Computed values

Task: estimate the r²SCAN+U shifted to the HSE06 gap result for TlCrMoF6 (space group No. 15).
Answer: threshold energy for direct absorption of 1 per micrometer 4.31 eV, calculated onset–gap separation (E_onset − E_gap) 0.49 eV, threshold energy for direct absorption of 10 per micrometer 7.19 eV, α_direct at λ = 589 nm 0.00 per μm and ideal solar cell efficiency for a 0.5 μm thick absorber with direct absorption only 0.1 %

Task: estimate the r²SCAN shifted to the HSE06 gap result for BaBiO2(NO3) (space group No. 8).
Answer: threshold energy for direct absorption of 1 per micrometer 3.52 eV, calculated onset–gap separation (E_onset − E_gap) 0.16 eV, threshold energy for direct absorption of 10 per micrometer 5.21 eV, α_direct at λ = 589 nm 0.00 per μm and ideal solar cell efficiency for a 0.5 μm thick absorber with direct absorption only 1.0 %

Q: What does r²SCAN shifted to the HSE06 gap+SOC give for Ag3PoF7 (space group No. 8)?
A: The threshold energy for direct absorption of 1 per micrometer is 3.79 eV, the calculated onset–gap separation (E_onset − E_gap) is 0.10 eV, the threshold energy for direct absorption of 10 per micrometer is 4.17 eV, the α_direct at λ = 589 nm is 0.00 per μm and the ideal solar cell efficiency for a 0.5 μm thick absorber with direct absorption only is 0.3 %.

Q: What does r²SCAN+rVV10 shifted to the HSE06 gap give for GdBiO2Br2 (space group No. 99)?
A: The threshold energy for direct absorption of 1 per micrometer is 3.83 eV, the calculated onset–gap separation (E_onset − E_gap) is 0.50 eV, the threshold energy for direct absorption of 10 per micrometer is 4.54 eV, the α_direct at λ = 589 nm is 0.00 per μm and the ideal solar cell efficiency for a 0.5 μm thick absorber with direct absorption only is 0.3 %.

Q: What does r²SCAN shifted to the HSE06 gap give for InSnF5 (space group Immm)?
A: The threshold energy for direct absorption of 1 per micrometer is 4.86 eV, the calculated onset–gap separation (E_onset − E_gap) is 1.22 eV, the threshold energy for direct absorption of 10 per micrometer is 4.87 eV, the α_direct at λ = 589 nm is 0.00 per μm and the ideal solar cell efficiency for a 0.5 μm thick absorber with direct absorption only is 0.0 %.

Q: What does r²SCAN+rVV10 shifted to the HSE06 gap give for C18H12O4S4 (space group No. 2)?
A: The threshold energy for direct absorption of 1 per micrometer is 3.17 eV, the calculated onset–gap separation (E_onset − E_gap) is 0.21 eV, the threshold energy for direct absorption of 10 per micrometer is 3.21 eV, the α_direct at λ = 589 nm is 0.00 per μm and the ideal solar cell efficiency for a 0.5 μm thick absorber with direct absorption only is 2.7 %.

Q: What does r²SCAN shifted to the HSE06 gap give for kappa-disodium disilicate?
A: The threshold energy for direct absorption of 1 per micrometer is 6.51 eV, the calculated onset–gap separation (E_onset − E_gap) is 0.14 eV, the threshold energy for direct absorption of 10 per micrometer is 8.06 eV, the α_direct at λ = 589 nm is 0.00 per μm and the ideal solar cell efficiency for a 0.5 μm thick absorber with direct absorption only is 0.0 %.

Q: What does r²SCAN shifted to the HSE06 gap give for Ba3SnGe2O8 (space group No. 164)?
A: The threshold energy for direct absorption of 1 per micrometer is 3.96 eV, the calculated onset–gap separation (E_onset − E_gap) is 0.49 eV, the threshold energy for direct absorption of 10 per micrometer is 3.96 eV, the α_direct at λ = 589 nm is 0.00 per μm and the ideal solar cell efficiency for a 0.5 μm thick absorber with direct absorption only is 0.0 %.

Q: What does r²SCAN+U shifted to the HSE06 gap give for Na5FeO4 (space group No. 61)?
A: The threshold energy for direct absorption of 1 per micrometer is 3.51 eV, the calculated onset–gap separation (E_onset − E_gap) is 0.05 eV, the threshold energy for direct absorption of 10 per micrometer is 4.68 eV, the α_direct at λ = 589 nm is 0.00 per μm and the ideal solar cell efficiency for a 0.5 μm thick absorber with direct absorption only is 1.2 %.

Task: estimate the r²SCAN+rVV10 shifted to the HSE06 gap result for C2H9N4O4P (space group No. 9).
Answer: threshold energy for direct absorption of 1 per micrometer 6.51 eV, calculated onset–gap separation (E_onset − E_gap) 0.01 eV, threshold energy for direct absorption of 10 per micrometer 6.51 eV, α_direct at λ = 589 nm 0.00 per μm and ideal solar cell efficiency for a 0.5 μm thick absorber with direct absorption only 0.0 %

Q: What does r²SCAN+U shifted to the HSE06 gap give for BaFeSn2F8 (space group P-1)?
A: The threshold energy for direct absorption of 1 per micrometer is 4.10 eV, the calculated onset–gap separation (E_onset − E_gap) is 0.69 eV, the threshold energy for direct absorption of 10 per micrometer is 4.55 eV, the α_direct at λ = 589 nm is 0.00 per μm and the ideal solar cell efficiency for a 0.5 μm thick absorber with direct absorption only is 0.2 %.

Q: What does r²SCAN+rVV10 shifted to the HSE06 gap give for UO2(O2)·4H2O (space group No. 15)?
A: The threshold energy for direct absorption of 1 per micrometer is 4.23 eV, the calculated onset–gap separation (E_onset − E_gap) is 0.00 eV, the threshold energy for direct absorption of 10 per micrometer is 4.23 eV, the α_direct at λ = 589 nm is 0.00 per μm and the ideal solar cell efficiency for a 0.5 μm thick absorber with direct absorption only is 0.0 %.